Simulation summary

- SnTiBa4O8 in Cmmm: the RPA on the volume (on PBEsol's orbitals) volume by the RPA 15.80 Å³ per atom
- TiMgLi2O4 in P2/c: the RPA on the volume (on PBEsol's orbitals) volume by the RPA 8.91 Å³ per atom